DFT results

crystal; case; functional; remark; transition level above valence band of Si (0/-1) [eV]
Si vacancy with added H near the interface of SiO2 on Si(001) (model 2); in the silicon, 2.7 Å away from interface 1; r2SCAN meta-GGA; "one site in one model; the same calculation in HSE06 missed its lab check"; 0.37